Calculated properties

Task: estimate the r2SCAN+rVV10 result for one He atom on free-standing graphene with a ten-atom hole (two fused rings) whose 8 rim atoms each carry one H (at the transition state for passing through).
Answer: strain energy of the sheet 0.00 eV and total magnetic moment μ_tot (spin contribution) 0.00 μ_B

Task: estimate the r2SCAN+rVV10 result for one Co atom on free-standing pristine monolayer 1T-HfS2 (at the transition state for passing through).
Answer: distortion energy of the sheet 2.28 eV

Task: estimate the r2SCAN+rVV10 result for one Ca atom on suspended single-layer h-BN with a double vacancy (transition-state structure for through-plane migration across the sheet).
Answer: distortion energy of the sheet 2.01 eV

Q: What does r2SCAN+rVV10 give for Pb (single atom) / free-standing 1L h-BN with one V_N (transition-state structure for through-plane migration across the sheet)?
A: The distortion energy of the sheet is 8.28 eV.

Task: estimate the r2SCAN+rVV10 result for free-standing defect-free H-phase MoS2 monolayer with one Ag adatom, at 6% biaxial tensile strain (transition-state structure for through-plane migration across the sheet).
Answer: distortion energy of the sheet 3.98 eV

Q: What does r2SCAN+rVV10 give for one V atom on defect-free freestanding single-layer 1H-WS2 (transition-state structure for through-plane migration across the sheet)?
A: The distortion energy of the sheet is 6.02 eV.

Q: What does r2SCAN+rVV10 give for single Ir atom on freestanding 1H-MoTe2 monolayer with one Te vacancy in the top Te layer (transition-state structure for through-plane migration across the sheet)?
A: The distortion energy of the sheet is 1.82 eV.

Q: What does r2SCAN+rVV10 give for a single neon atom on an unsupported h-BN monolayer missing one nitrogen atom (TS for traversing the defect, its two faces distinct once relaxed, one named upper by convention)?
A: The strain energy of the sheet is 2.52 eV and the total magnetic moment μ_tot (spin contribution) is 1 μ_B.

Q: What does r2SCAN+rVV10 give for one Cu atom on a substrate-free GaS single layer with an isolated S vacancy in the uppermost S plane (transition-state structure for through-plane migration across the sheet)?
A: The distortion energy of the sheet is 1.40 eV.

Task: estimate the r2SCAN+rVV10 result for one Na atom on free-standing pristine monolayer h-BN, at 2% biaxial tension (transition-state structure for through-plane migration across the sheet).
Answer: distortion energy of the sheet 11.33 eV

Q: What does r2SCAN+rVV10 give for single Ir atom on freestanding monolayer 1H-WS2 with a V_W defect (transition-state structure for through-plane migration across the sheet) (remark: a lower path may be missing)?
A: The distortion energy of the sheet is 0.29 eV.

Q: What does r2SCAN+rVV10 give for one gallium atom on an unsupported 1H-MoS2 monolayer with two neighbouring sulfur vacancies on the upper side (transition-state structure for through-plane migration across the sheet)?
A: The distortion energy of the sheet is 4.98 eV.

Task: estimate the r2SCAN+rVV10 result for one Ca atom on free-standing pristine monolayer 1T-PtSe2 (at the transition state for passing through).
Answer: distortion energy of the sheet 6.20 eV

Q: What does r2SCAN+rVV10 give for one Cs adatom on free-standing monolayer 1H-MoS2 with a 21.8° pentagon-heptagon tilt boundary containing Mo-Mo bonds (transition-state structure for through-plane migration across the sheet)?
A: The distortion energy of the sheet is 4.95 eV.

Q: What does r2SCAN+rVV10 give for isolated W atom on substrate-free single-layer h-BN with a 21.8° misorientation tilt boundary of pentagons and heptagons having homonuclear B-B bonds (transition-state structure for through-plane migration across the sheet)?
A: The distortion energy of the sheet is 6.57 eV.

Q: What does rev-vdW-DF2 give for one K atom on free-standing monolayer 1H-TaS2 with two S vacancies, one in each face and as close as they can be (at the transition state for passing through)?
A: The distortion energy of the sheet is 2.95 eV.

Task: estimate the rev-vdW-DF2 result for one V atom on suspended single-layer 1H-TaS2 with two vertically aligned S vacancies, one per face (transition-state structure for through-plane migration across the sheet).
Answer: distortion energy of the sheet 1.97 eV

Task: estimate the r2SCAN+rVV10 result for one potassium atom on an unsupported 1H-WSe2 monolayer with two neighbouring selenium vacancies on the upper side (transition-state structure for through-plane migration across the sheet).
Answer: distortion energy of the sheet 5.86 eV

Task: estimate the r2SCAN+rVV10 result for one Ni atom on free-standing pristine monolayer 1T-SnS2 (at the transition state for passing through).
Answer: distortion energy of the sheet 2.13 eV

Task: estimate the r2SCAN+rVV10 result for a lone Rh atom on unsupported monolayer 1H-MoS2 with one S vacancy on the upper face, under 6% in-plane biaxial tension (transition-state structure for through-plane migration across the sheet).
Answer: distortion energy of the sheet 2.07 eV

Task: estimate the r2SCAN+rVV10 result for one Xe atom on free-standing monolayer h-BN with a four-atom hole (one N and its three neighbours) whose 6 rim atoms are replaced by O (saddle-point configuration for penetration).
Answer: strain energy of the sheet 1.35 eV and total magnetic moment μ_tot (spin contribution) 0.00 μ_B

Q: What does r2SCAN+rVV10 give for isolated Li atom on substrate-free single-layer h-BN with a 21.8° misorientation tilt boundary of pentagons and heptagons having homonuclear B-B bonds (transition-state structure for through-plane migration across the sheet)?
A: The distortion energy of the sheet is 1.00 eV.

Q: What does rev-vdW-DF2 give for single Rh atom on freestanding 1H-NbS2 monolayer with one S vacancy in the top S layer (transition-state structure for through-plane migration across the sheet)?
A: The distortion energy of the sheet is 2.66 eV.

Q: What does r2SCAN+rVV10 give for one Ca atom on a free-standing 1H-MoS2 monolayer with an S tetravacancy, two adjacent sites vacant in both the top and bottom faces (transition-state structure for through-plane migration across the sheet)?
A: The distortion energy of the sheet is 2.42 eV.

Q: What does r2SCAN+rVV10 give for isolated Sr atom on substrate-free single-layer h-BN with a 21.8° misorientation tilt boundary of pentagons and heptagons having homonuclear B-B bonds (transition-state structure for through-plane migration across the sheet)?
A: The distortion energy of the sheet is 9.76 eV.

Q: What does r2SCAN+rVV10 give for single K atom on suspended graphene with one C vacancy and N substituted at all 3 rim sites (transition-state structure for through-plane migration across the sheet)?
A: The distortion energy of the sheet is 6.54 eV.

Task: estimate the r2SCAN+rVV10 result for one Mn atom on suspended single-layer h-BN with a double vacancy (transition-state structure for through-plane migration across the sheet).
Answer: distortion energy of the sheet 0.92 eV

Q: What does rev-vdW-DF2 give for one Pb atom on defect-free freestanding single-layer 1H-TaS2 (transition-state structure for through-plane migration across the sheet)?
A: The distortion energy of the sheet is 6.34 eV.

Q: What does r2SCAN+rVV10 give for one Fe atom on free-standing monolayer 1H-MoS2 with one S vacancy in the upper face (at the transition state for passing through)?
A: The distortion energy of the sheet is 3.51 eV.

Task: estimate the r2SCAN+rVV10 result for one Ti atom on free-standing pristine monolayer 1T-ZrS2 (at the transition state for passing through).
Answer: distortion energy of the sheet 4.09 eV

Task: estimate the r2SCAN+rVV10 result for one He atom on free-standing monolayer 1H-MoS2 with two S vacancies, one in each face and as close as they can be (at the transition state for passing through) (remark: bonds of the sheet break open).
Answer: strain energy of the sheet 1.43 eV and total magnetic moment μ_tot (spin contribution) 0.00 μ_B

Task: estimate the r2SCAN+rVV10 result for Na adatom on a free-standing 1T-PtSe2 monolayer containing a single top-layer Se vacancy (transition-state structure for through-plane migration across the sheet).
Answer: distortion energy of the sheet 3.65 eV